Simulation summary

4H-SiC/Zr0.6Si0.4O1.45N0.36 interface by r²SCAN with hybrid band edges (remark: a learned potential made the glass; this method failed a lab check: barrier for electrons) -> electron barrier 0.931 eV
TaPd3/GaSb(110) interface by r²SCAN with HSE06 band edges (remark: this method failed its lab check) -> electron barrier 0.36 eV, hole barrier 0.18 eV
orthorhombic AuSn4(010)/β-SiB3(100) contact by r²SCAN+rVV10 with HSE06 band edges (remark: this method failed a lab check: a barrier's change between two metals on one substrate) -> electron barrier 0.65 eV, hole barrier 1.53 eV
Sn substituting for Ge or Si at the CoSi2(001)/Si0.5Ge0.5(001) interface, areal density 1.62 × 10¹⁴ cm⁻² by HSE06 (remark: an idealized interface; the same calculation in r2SCAN failed its lab check) -> electron barrier 0.59 eV, hole barrier 0.34 eV
ScZn/4H-SiC(0001) interface by r²SCAN with HSE06 band edges (remark: this method failed its lab check) -> electron barrier 1.30 eV, hole barrier 1.84 eV
SrVO3 on AlP(110) by r²SCAN with HSE06 band edges (remark: this method failed its lab check) -> electron barrier 1.65 eV, hole barrier 0.61 eV
4H-SiC/Nb0.7Si0.3O2.35 interface by r²SCAN with hybrid band edges (remark: a learned potential made the glass; this method failed a lab check: barrier for electrons) -> electron barrier -0.008 eV
Si/HoN0.39O0.91 interface by r²SCAN with hybrid band edges (remark: a learned potential made the glass; this method failed its lab check; 4f levels left out) -> electron barrier 0.949 eV, hole barrier 1.363 eV